r2SCAN gives the (210) face of cubic aluminum trifluoride (AlF3) (Pm-3m, cubic) an ionization potential of 9.95 eV.
r²SCAN+rVV10 predicts that the (010) surface of In2SiSe4 (I222) has an ionization potential of 5.59 eV.
r2SCAN gives the (011) face of triclinic ZnSn3O7 (P-1, triclinic) an ionization potential of 7.14 eV.
r2SCAN predicts that the (100) face of tetragonal RbBaCuSnSe4 (I-4, tetragonal) has an ionization potential of 4.79 eV.
r2SCAN gives the (001) face of β-sulfuric anhydride an ionization potential of 9.79 eV.
r²SCAN+rVV10 gives the (001) face of tetragonal BaPb4Bi5Cu5O10Se5 (P4/n, tetragonal) an ionization potential of 2.05 eV.
r2SCAN gives the (112) face of triclinic scandium zirconate (Sc4Zr3O12) (P-1, triclinic) an ionization potential of 6.72 eV.
r2SCAN predicts that the (10-14) surface of CaPaSb2 (R-3m) has an ionization potential of 3.95 eV.
r2SCAN predicts that the (001) face of tetragonal Sc5N7 (P4/mmm, tetragonal) has an ionization potential of 3.57 eV.
r2SCAN predicts that the (101) face of monoclinic dirhenium heptoxide (Re2O7) (P2_1/m, monoclinic) has an ionization potential of 9.04 eV.
PBEsol predicts that the (010) surface of ZnReSiO2N2 (Cm) has an ionization potential of 5.32 eV.
r²SCAN+rVV10 gives the (110) face of cubic Cs2AgNdCl6 (Fm-3m, cubic) (remark: 4f levels left out) an ionization potential of 6.67 eV.